Calculated properties

1. amorphous gallium zinc oxide with an atomic Ga:Zn ratio of 2:1, O atom (bonded to 2 Ga and 2 Zn; 3.94 Å from the defect) at interstitial H (charge -1; as H on metal; nearest metals Ga at 1.6 Å, Ga at 2.1 Å, Ga at 2.9 Å, Zn at 3.1 Å and Zn at 3.2 Å): r2SCAN (remark: such values missed their lab check; a learned potential made the glass; usually not the lowest form at this charge; includes a lasting rearrangement of the glass) C_Q (e²qQ/h) of ¹⁷O -3.92 MHz, electric field gradient asymmetry parameter 0.13
2. gaseous LaCl2(SMe2), name: dichloro(dimethyl sulfide)lanthanum: ωB97M-V//ωB97X-D3(BJ) (remark: not checked against measurements; a ground state's spin is unsure) adiabatic EA 0.76 eV
3. clean, stepped (001) surface of silicon (2×1, SB steps, rebonded edge), reaction SiH3Cl(g) → SiH2Cl* + H* (dissociative adsorption) at the two atoms of the upper terrace's last dimer (bare Si and bare Si), lateral cell area of 4.73 nm²: transition-state theory on r2SCAN+rVV10 (remark: this method missed its lab check on barriers; the steps were kept buckled, though a level form with spins is lower in some methods) log10(k/s⁻¹) from the adsorbed state at 800 °C 10.8, log10(k/s⁻¹) from the adsorbed state at 1000 °C 10.9
4. OH-terminated α-cristobalite SiO2(101), 4.9 single SiOH/nm², reaction O-HfCl3* + MeNH2 → O-HfCl2(NHMe)* + HCl (co-reactant's ligand exchange; following O-H* + HfCl4 → O-HfCl3* + HCl; the grafted Hf is bonded to one O and one OH of the surface), lateral cell area of 1.63 nm²: rev-vdW-DF2//r2SCAN+rVV10 (remark: r2SCAN+rVV10 missed its lab check on barriers; a lower path may exist; the saddle may be that of another motion) surface reaction barrier from the adsorbed reactant, E_act 1.90 eV, relative energy of the transition state (zero = separated reactants) 0.63 eV, Eb,rev referenced to the adsorbed products 0.11 eV, overall energy barrier including desorption (largest rise from any state to a later one) 2.07 eV